According to r2SCAN+rVV10 with HSE06 band edges, tetragonal NbP(001) on top of tetragonal ZrGeO₄(001) (remark: this method failed a lab check: a barrier's change between two metals on one substrate) has a barrier height ΦBn of 0.582 eV and a barrier height ΦBp of 5.24 eV.